PBEsol run on Hf2VCN2 [P3m1], Zr substituting for Hf (next to 6 N), 1 in 8 (remark: doubtful: the cells may differ in a second way, such as a distortion that only some of them made, so their differences needn't come from the stated change) finished: energy of substitution = -0.03 eV
r²SCAN+rVV10 run on tetragonal lead titanium oxide [P4mm], point defect As_Ti, substitution level 1/8 finished: energy of substitution = 7.47 eV